Computed values

1. SiH3SiH2 adsorbed on Mo(110) precovered with 7.1 F per nm², 1.12 nm² cell: rev-vdW-DF2 (remark: the layer rearranges into a higher form than its reference, and a lower one may exist; an adsorbate has partly split) minimum adsorbate–surface Si–Mo distance 2.51 angstrom, minimum adsorbate–surface H–Mo distance 1.83 angstrom, max. Si-H bond length (adsorbate) 1.75 angstrom, Si-Si bond length of the adsorbed species 2.80 angstrom